Formula & Space group & Case & Theory & d_min(Ti–P), q = +1 [Å] & off-center displacement of Ti (charge state +1) [Å] & d_min(Ti–P), q = 0 [Å] & off-center displacement of Ti (charge state 0) [Å] & d_min(Ti–P), q = -1 [Å] & off-center displacement of Ti (charge state -1) [Å] \\
\hline
ordered In0.25Al0.75P & P-43m, #215 & point defect Ti_Al, an ordered alloy & HSE & 2.39 & 0.01 & 2.45 & 0.01 & 2.49 & 0.01 \\